ZrTa5Ru8Ga2 (space group P2/m, no. 10) by PET-MAD-S 1.6 (machine-learned potential) (remark: doubtful) => ΔE_mix vs. R-3m Zr3Ru4Ga and R-3m Ta3Ru4Ga -11.88 meV atom⁻¹